With r2SCAN, we obtain for NaCaTiTaO6 in Pc, monoclinic a formation energy relative to the convex hull of 12 meV per atom, a cohesive energy of 6.45 eV per atom, a calculated density of 5.64 g/cm3 and a formation enthalpy with spin-orbit coupling of -3.160 eV per atom. With r2SCAN+rVV10, we obtain for the iron tantalum selenide FeTaSe3 in P2_1/m, monoclinic an E_f of -0.70 eV per atom.